{"compound": "C12H16Br2N4NiO4", "space_group": "P21/c", "method": "r²SCAN+rVV10", "VBM offset between the two spin channels [eV]": 0.42, "opposite-spin conduction band edge above the CBM [eV]": 0.01}
{"compound": "MgRhF6", "space_group": "#12", "method": "r²SCAN+rVV10", "VBM offset between the two spin channels [eV]": 0.23, "opposite-spin conduction band edge above the CBM [eV]": 2.08}
{"compound": "NaInPaCl6", "space_group": "#163", "method": "r²SCAN+rVV10", "VBM offset between the two spin channels [eV]": 1.33, "opposite-spin conduction band edge above the CBM [eV]": 0.35}
{"compound": "Co6O5F7", "space_group": "#1", "method": "r²SCAN+U", "VBM offset between the two spin channels [eV]": 0.02, "opposite-spin conduction band edge above the CBM [eV]": 0.04}
{"compound": "LaMn2CmO6", "space_group": "#26", "method": "r²SCAN+U", "VBM offset between the two spin channels [eV]": 1.08, "opposite-spin conduction band edge above the CBM [eV]": 2.15}
{"compound": "Ba2US6", "space_group": "P42/nmc", "method": "r²SCAN+rVV10", "VBM offset between the two spin channels [eV]": 0.97, "opposite-spin conduction band edge above the CBM [eV]": 0.13}